Simulation summary

[DFT-PBE] ScInN2 (P4/nmm, No. 129) (remark: without LO-TO splitting): highest-frequency Γ mode without LO–TO splitting = 572 cm⁻¹